DFT results

Q: What does HSE06 give for tetragonal ZnBe2CrN4 (zinc beryllium chromium nitride) (space group I-4)?
A: The calculated band-gap energy is 2.11 eV.

Task: estimate the r²SCAN+rVV10 result for monoclinic FeOBr (iron(III) oxide bromide) (space group P2_1/c).
Answer: mass density 4.06 g/cc, E_hull (compound itself excluded from the hull) 83 meV/atom and cohesive energy 4.27 eV/atom